formula & case & theory & remark & result \\
\hline
Mg in place of one Mo atom 4.6 Å below the Mo/Si-terminated tetragonal MoSi2(110) surface & - & rev-vdW-DF2 & - & height of Mg relative to the top atomic plane of the clean surface -4.47 Å; Δr(Mg) relative to the lattice site 0.09 Å; r(Mg–nearest Si) 2.67 Å; r(Mg–nearest Mo) 3.14 Å; net Bader charge of Mg 1.53 e; maximum host-atom displacement Δr_max 0.16 Å \\
one Mg atom filling a single Co vacancy 1.9 Å beneath the Co/Si-terminated (110) facet of CoSi₂ & relaxed Mg position: off-site & rev-vdW-DF2 & a host atom moved far off its site; metastable, as the impurity lies over 1 eV lower away from the site & height of Mg relative to the top atomic plane of the clean surface -0.45 Å; Δr(Mg) relative to the lattice site 1.48 Å; r(Mg–nearest Si) 2.69 Å; r(Mg–nearest Co) 3.23 Å; net Bader charge of Mg 1.48 e; maximum host-atom displacement Δr_max 1.47 Å \\